Formula; System; Theory; Remark; Result
amorphous indium gallium zinc oxide with an atomic ratio of In:Ga:Zn = 2:3:1; O atom (bonded to 1 In, 1 Ga and 2 Zn at 1.88 to 2.13 Å), defect-free, quenched sample 1; r2SCAN meta-GGA; "such values missed their lab check; a learned potential made the glass"; "oxygen-17 quadrupolar coupling C_Q 2.82 MHz; η (EFG) 0.83"
amorphous InGaZnO4 (cooled at 3 K/ps); "O atom (of a hydroxyl; neighbours Zn at 1.88 Å (which has 4 O), In at 2.20 Å (6 O); H at 0.997 Å; 1.0 Å from the defect) at an O vacancy holding two H (charge +2; as one H on metal and a hydroxyl; the missing O was bonded to 1 In, 1 Ga and 2 Zn; nearest metals Ga at 1.9 Å, Zn at 2.1 Å, Zn at 2.5 Å, In at 2.6 Å and Ga at 3.5 Å)"; LAK on r2SCAN geometries; "such values missed their lab check; a learned potential made the glass; includes a lasting rearrangement of the glass"; "oxygen-17 quadrupolar coupling C_Q -4.30 MHz; η (EFG) 0.57"
indium gallium oxide (amorphous, 1 In per 5 Ga); "O atom (bonded to 2 In and 2 Ga; 3.72 Å from the defect) at an O vacancy holding two H (charge +2; as one H on metal and a hydroxyl; the missing O was bonded to 1 In and 3 Ga; nearest metals Ga at 1.9 Å, Ga at 2.2 Å, Ga at 2.3 Å, In at 2.5 Å and Ga at 3.6 Å)"; LAK on r2SCAN geometries; "such values missed their lab check; a learned potential made the glass"; oxygen-17 quadrupolar coupling C_Q 2.07 MHz
amorphous In-Ga-Zn oxide (In:Ga:Zn = 3:2:1); "O atom (bonded to 1 In, 1 Ga and 1 Zn; 3.77 Å from the defect) at an O vacancy holding one H (charge -1; as H on metal; the missing O was bonded to 2 In and 1 Zn; nearest metals In at 2.0 Å, Zn at 2.3 Å, In at 2.5 Å, Ga at 2.8 Å and Ga at 3.4 Å)"; LAK on r2SCAN geometries; "such values missed their lab check; a learned potential made the glass; it may ionize in a larger cell; metals trap two of the electrons, and in HSE06 such forms are almost never as stable as charge +1"; oxygen-17 quadrupolar coupling C_Q -3.22 MHz
amorphous Ga2O3; O atom (bonded to 3 Ga at 1.88 to 1.90 Å), defect-free, quenched sample 3; r2SCAN meta-GGA; "such values missed their lab check; a learned potential made the glass"; "oxygen-17 quadrupolar coupling C_Q 6.35 MHz; η (EFG) 0.12"
amorphous indium gallium zinc oxide with an atomic ratio of In:Ga:Zn = 1:1:4; "O atom (bonded to 1 In and 2 Zn; to 1 In and 3 Zn without the defect; 3.92 Å from the defect) at an O vacancy (charge +2; the missing O was bonded to 2 In, 1 Ga and 1 Zn; nearest metals In at 1.9 Å, Zn at 2.0 Å, Ga at 2.4 Å, In at 2.6 Å and Zn at 3.2 Å)"; r2SCAN meta-GGA; "such values missed their lab check; a learned potential made the glass"; "oxygen-17 quadrupolar coupling C_Q 4.91 MHz; η (EFG) 0.40"
amorphous indium gallium zinc oxide with an atomic ratio of In:Ga:Zn = 4:2:3; "O atom (bonded to 3 In and 1 Zn; 2.92 Å from the defect) at interstitial H (charge -1; as a hydroxyl; nearest metals In at 2.3 Å, In at 2.5 Å, Zn at 2.5 Å, In at 2.6 Å and In at 2.8 Å)"; LAK on r2SCAN geometries; "such values missed their lab check; a learned potential made the glass; metals trap two of the electrons, and in HSE06 such forms are almost never as stable as charge +1"; oxygen-17 quadrupolar coupling C_Q 1.79 MHz
amorphous indium gallium zinc oxide with an atomic ratio of In:Ga:Zn = 2:1:1; O atom (bonded to 2 In and 1 Ga at 1.90 to 2.11 Å), defect-free, quenched sample 5; r2SCAN meta-GGA; "such values missed their lab check; a learned potential made the glass"; "oxygen-17 quadrupolar coupling C_Q 4.73 MHz; η (EFG) 0.49"
amorphous indium gallium zinc oxide with an atomic ratio of In:Ga:Zn = 1:2:1; "O atom (bonded to 3 Ga; 3.32 Å from the defect) at an O vacancy (charge 0; the missing O was bonded to 3 Ga; nearest metals Ga at 1.6 Å, Ga at 1.6 Å, Ga at 2.4 Å, Ga at 3.2 Å and Zn at 3.4 Å)"; LAK on r2SCAN geometries; "such values missed their lab check; a learned potential made the glass"; oxygen-17 quadrupolar coupling C_Q 5.64 MHz
gallium zinc oxide (amorphous, 1 Ga per 1 Zn); "O atom (bonded to 3 Ga; 3.99 Å from the defect) at interstitial H (charge +1; as a hydroxyl; nearest metals Ga at 2.2 Å, Zn at 2.4 Å, Zn at 2.5 Å, Zn at 2.6 Å and Ga at 2.7 Å)"; LAK on r2SCAN geometries; "such values missed their lab check; a learned potential made the glass"; oxygen-17 quadrupolar coupling C_Q 4.40 MHz
indium gallium oxide (amorphous, 3 In per 1 Ga); "O atom (of a hydroxyl; neighbours In at 2.14 Å (which has 5 O), In at 2.21 Å (5 O), In at 2.54 Å (6 O); H at 1.002 Å; 1.0 Å from the defect) at interstitial H (charge -1; as a hydroxyl; nearest metals In at 2.4 Å, In at 2.5 Å, In at 2.6 Å, Ga at 2.9 Å and In at 2.9 Å)"; r2SCAN meta-GGA; "such values missed their lab check; a learned potential made the glass; it may ionize in a larger cell; metals trap two of the electrons, and in HSE06 such forms are almost never as stable as charge +1"; "oxygen-17 quadrupolar coupling C_Q 4.66 MHz; η (EFG) 0.60"
amorphous indium gallium zinc oxide with an atomic ratio of In:Ga:Zn = 5:1:3; "O atom (bonded to 3 In and 1 Zn; 2.36 Å from the defect) at an O vacancy (charge 0; the missing O was bonded to 3 In; nearest metals In at 2.0 Å, Zn at 2.2 Å, In at 2.4 Å, In at 2.5 Å and In at 2.9 Å)"; LAK on r2SCAN geometries; "such values missed their lab check; a learned potential made the glass; the structure isn't a minimum in HSE06; it may ionize in a larger cell"; oxygen-17 quadrupolar coupling C_Q 1.80 MHz